Simulation summary

| Formula | Symmetry | Theory | Result |
|---|---|---|---|
| monoclinic Co2RhTe6 | C2/m, #12 | r2SCAN | V_zz(Co) 1.39 ×10²¹ V/m²; η of the EFG at Co 0.46; Co quadrupolar coupling constant C_Q (absolute value) 14.1 MHz; highest NQR transition frequency for Co 2.96 MHz; V_zz(Rh) -3.34 ×10²¹ V/m²; η of the EFG at Rh 0.85 |
| hexagonal Ba5Mn3O12Cl | P63/m, #176 | r2SCAN+U | V_zz(Mn) -0.88 ×10²¹ V/m²; η of the EFG at Mn 0.28; Mn quadrupolar coupling constant C_Q (absolute value) 7.06 MHz; highest NQR transition frequency for Mn 2.09 MHz; V_zz(Cl) 2.44 ×10²¹ V/m²; η of the EFG at Cl 0.00 |
| triclinic C17H14FIO2S | P-1, #2 | r2SCAN+rVV10 | V_zz(S) -19.3 ×10²¹ V/m²; η of the EFG at S 0.26; S quadrupolar coupling constant C_Q (absolute value) 32.4 MHz; highest NQR transition frequency for S 16.4 MHz; V_zz(I) 108 ×10²¹ V/m²; η of the EFG at I 0.03 |
| tetragonal BaFeNiAs2 | I-4m2, #119 | r2SCAN | V_zz(Ba) -5.76 ×10²¹ V/m²; η of the EFG at Ba 0.00; Ba quadrupolar coupling constant C_Q (absolute value) 32.9 MHz; highest NQR transition frequency for Ba 16.4 MHz; V_zz(Fe) 1.85 ×10²¹ V/m²; η of the EFG at Fe 0.07 |
| orthorhombic LaYTe3 | Pnma, #62 | r2SCAN+rVV10 | V_zz(La) -6.35 ×10²¹ V/m²; η of the EFG at La 0.17; La quadrupolar coupling constant C_Q (absolute value) 31.7 MHz; highest NQR transition frequency for La 6.76 MHz; V_zz(Y) -2.65 ×10²¹ V/m²; η of the EFG at Y 0.13 |
| tetragonal Li8N2Se | I41md, #109 | r2SCAN | V_zz(N) -2.68 ×10²¹ V/m²; η of the EFG at N 0.10; N quadrupolar coupling constant C_Q (absolute value) 1.33 MHz; highest NQR transition frequency for N 1.03 MHz; V_zz(Se) 0.95 ×10²¹ V/m²; η of the EFG at Se 0.52 |
| orthorhombic CsMnZrSe3 | Cmcm, #63 | r2SCAN+rVV10 | V_zz(Cs) 8.11 ×10²¹ V/m²; η of the EFG at Cs 0.39; Cs quadrupolar coupling constant C_Q (absolute value) 0.673 MHz; highest NQR transition frequency for Cs 0.142 MHz; V_zz(Mn) -3.23 ×10²¹ V/m²; η of the EFG at Mn 0.10 |
| orthorhombic CrPd5Cu2 | Pbam, #55 | r2SCAN | V_zz(Cr) 1.09 ×10²¹ V/m²; η of the EFG at Cr 0.41; Cr quadrupolar coupling constant C_Q (absolute value) 3.94 MHz; highest NQR transition frequency for Cr 2.02 MHz; V_zz(Cu) -0.92 ×10²¹ V/m²; η of the EFG at Cu 0.61 |